First-principles data

formula & space group & functional & result \\
\hline
rhombohedral Sc$_6$TeS$_{12}$ & R-3, #148 & r²SCAN & volumetric mass density 3.275 g/cm³; mean nearest-neighbour (NN) spacing 2.534 angstrom; a-axis length 11.31 angstrom; cell length c 10.74 angstrom; avg. 1NN shell distance (S site) 2.612 angstrom \\
triclinic Hf$_2$Zr$_4$Ga$_3$N$_3$ & P1, #1 & r²SCAN & volumetric mass density 8.466 g/cm³; mean nearest-neighbour (NN) spacing 2.401 angstrom; a-axis length 5.595 angstrom; cell length b 5.597 angstrom; cell length c 7.281 angstrom; mean separation ⟨d⟩ between hafnium and its 3 closest neighbors 2.230 angstrom \\